Calculated properties

[HSE06 + SOC] Ba2TeSe [Pmmn]: intrinsic electron or hole concentration at 900 K = 1.2e+14 per cm³
[r2SCAN] SrNi2Ir intermetallic [R3m]: visible transmittance T_vis at a film thickness of 10 nm = 28 %